| Compound | Theory | Remark | Hopping diffusion barrier in the second easiest direction [eV] |
|---|---|---|---|
| H_1 on bare monoclinic ZrO₂(-111) | HSE06//r2SCAN+rVV10 | the same calculation in r2SCAN+rVV10 missed its lab check on barriers; it may desorb before it hops; the saddle lies beneath the surface | 1.968 |